| crystal | case | method | remark | O 1s core-level binding energy shift relative to the O average in the defect-free film [eV] |
|---|---|---|---|---|
| a-InGaZnO4 cooled at a rate of 270 × 10¹² K/s | O atom (of a hydroxyl; neighbours Ga at 1.97 Å (which has 5 O), In at 2.22 Å (6 O), In at 2.48 Å (6 O); H at 0.978 Å; 0.98 Å from the defect) at an O vacancy holding two H (charge +2; as one H on metal and a hydroxyl; the missing O was bonded to 2 In and 2 Zn; nearest metals Zn at 1.7 Å, Zn at 1.9 Å, In at 2.9 Å, In at 3.4 Å and Ga at 3.5 Å) | HSE06 ΔSCF on r2SCAN geometries | a learned potential made the glass; includes a lasting rearrangement of the glass; without the cell's charged background, about 0.2 eV higher per unit of positive charge | 1.53 |